First-principles data

## Fe11Ir5 (P4/mmm)
r2SCAN results
ρ_calc: 12.60 g/cm^3
ΔE vs. competing phases: 2 meV/atom
energy of cohesion: 5.60 eV/atom
Fermi-level density of states: 0.40 per eV per atom

## BaWO4 (P21/c)
r2SCAN results
ρ_calc: 7.18 g/cm^3
ΔE vs. competing phases: 35 meV/atom
energy of cohesion: 6.40 eV/atom
observed: BaWO4 (tetragonal, I41/a): density 6.35 g/cm³

## Fe₃Co₄Si (I4̄m2, #119)
r2SCAN results
ρ_calc: 8.03 g/cm^3
ΔE vs. competing phases: 155 meV/atom
energy of cohesion: 4.86 eV/atom
Fermi-level density of states: 0.57 per eV per atom

## Ti₃InC₂ (P6₃/mmc, #194)
r2SCAN results
ρ_calc: 5.84 g/cm^3
ΔE vs. competing phases: -16 meV/atom
energy of cohesion: 6.17 eV/atom
Fermi-level density of states: 0.28 per eV per atom

## HoCuPb (P6₃/mmc, #194)
r2SCAN results
ρ_calc: 10.90 g/cm^3
ΔE vs. competing phases: 100 meV/atom
Fermi-level density of states: 0.30 per eV per atom

## NaLa₂Ag₃Te₈ (P4mm, #99)
r2SCAN+rVV10 results
ρ_calc: 6.78 g/cm^3
ΔE vs. competing phases: 18 meV/atom
energy of cohesion: 3.65 eV/atom
Fermi-level density of states: 0.21 per eV per atom

## tetragonal SrMoO₄
r2SCAN results
ρ_calc: 4.69 g/cm^3
ΔE vs. competing phases: -256 meV/atom
energy of cohesion: 5.90 eV/atom
observed: density 4.662 g/cm³ (scheelite)

## Ru4Si3 (Pnma)
r2SCAN results
ρ_calc: 9.13 g/cm^3
ΔE vs. competing phases: 12 meV/atom
energy of cohesion: 6.14 eV/atom
Fermi-level density of states: 0.39 per eV per atom

## KPtN (P4₂/mmc, #131)
r2SCAN results
ρ_calc: 6.68 g/cm^3
ΔE vs. competing phases: 89 meV/atom
energy of cohesion: 3.96 eV/atom
Fermi-level density of states: 0.22 per eV per atom

## Sr₄Ta₃O₁₀ (I4/mmm, #139)
r2SCAN results
ρ_calc: 7.51 g/cm^3
ΔE vs. competing phases: 77 meV/atom
energy of cohesion: 6.60 eV/atom
Fermi-level density of states: 0.23 per eV per atom

## ordered Sr₁.₈₇₅Ca₀.₁₂₅YTaO₆ (I4̄, #82)
r2SCAN results
ρ_calc: 6.31 g/cm^3
ΔE vs. competing phases: 11 meV/atom
energy of cohesion: 6.72 eV/atom

## ZrVTc2 (Fm-3m)
r2SCAN results
ρ_calc: 9.06 g/cm^3
ΔE vs. competing phases: 91 meV/atom
energy of cohesion: 6.05 eV/atom
Fermi-level density of states: 0.76 per eV per atom

## RbScO₂ (R3̄m, #166)
r2SCAN results
ρ_calc: 4.60 g/cm^3
ΔE vs. competing phases: -22 meV/atom
energy of cohesion: 5.53 eV/atom

## Ca₃Al₂N₄ (P2₁2₁2₁, #19)
r2SCAN results
ρ_calc: 3.12 g/cm^3
ΔE vs. competing phases: -14 meV/atom
energy of cohesion: 4.96 eV/atom
observed: Ca3Al2N4 (monoclinic, second polymorph): density 3.166 g/cm³ (single crystal, calculated from X-ray cell)

## TlCaCl₃ (Pnma, #62)
r2SCAN+rVV10 results
ρ_calc: 4.10 g/cm^3
ΔE vs. competing phases: 8 meV/atom
energy of cohesion: 3.88 eV/atom
observed: TlCaCl3 (phase not stated): density 3.77 g/cm³

## HgTi(BO3)2 (R-3)
r2SCAN results
ρ_calc: 5.83 g/cm^3
ΔE vs. competing phases: 23 meV/atom
energy of cohesion: 5.81 eV/atom

## Mg3Pd4Si (I4/mmm)
r2SCAN+rVV10 results
ρ_calc: 7.34 g/cm^3
ΔE vs. competing phases: 18 meV/atom
energy of cohesion: 4.18 eV/atom
Fermi-level density of states: 0.39 per eV per atom

## Au9Sn (C2/m)
r2SCAN results
ρ_calc: 17.36 g/cm^3
ΔE vs. competing phases: 32 meV/atom
energy of cohesion: 3.40 eV/atom
Fermi-level density of states: 0.29 per eV per atom

## CsCl-type GdZn
r2SCAN results
ρ_calc: 8.03 g/cm^3
ΔE vs. competing phases: -13 meV/atom
energy of cohesion: 3.09 eV/atom
Fermi-level density of states: 0.62 per eV per atom
observed: density 7.923 g/cm³ (CsCl type, powder, 302 K, X-ray diffraction)

## Ta2TeS3 (Imm2)
r2SCAN results
ρ_calc: 7.04 g/cm^3
ΔE vs. competing phases: 46 meV/atom
energy of cohesion: 5.50 eV/atom
Fermi-level density of states: 0.40 per eV per atom

## Ce7Ga (Fm-3m)
r2SCAN results
ρ_calc: 8.76 g/cm^3
ΔE vs. competing phases: 47 meV/atom
energy of cohesion: 3.95 eV/atom
Fermi-level density of states: 2.12 per eV per atom

## MgZnSnO₄ (Imma, #74)
r2SCAN results
ρ_calc: 5.64 g/cm^3
ΔE vs. competing phases: -8 meV/atom
energy of cohesion: 4.68 eV/atom

## CdSn₂As₂ (R3̄m, #166)
r2SCAN+rVV10 results
ρ_calc: 6.85 g/cm^3
energy of cohesion: 2.98 eV/atom
Fermi-level density of states: 0.26 per eV per atom

## V₂SnC MAX phase (P6₃/mmc, #194), spin-unpolarized
r2SCAN results
ρ_calc: 7.15 g/cm^3
energy of cohesion: 5.44 eV/atom
Fermi-level density of states: 0.617 per eV per atom